First-principles data

We ran HSE06 on rhombohedral Ni2ScTaO6 (No. 146) and found that its maximum magnitude of the atomic-sphere moment μ(Ni) is 1.70 Bohr magnetons. We ran HSE06 on YbAgSe2 (P212121) and found that its maximum magnitude of the atomic-sphere moment μ(Yb) is 0.94 Bohr magnetons.